DFT results

A Mo_i center in cubic cadmium telluride was studied in DD-RSH-CAM, where its nearest-neighbour Mo–Te distance, charge state +3 equals 3.00 Å, its nearest-neighbour Mo–Te distance, charge state +2 equals 2.96 Å and its nearest-neighbour Mo–Te distance, charge state +1 equals 2.85 Å.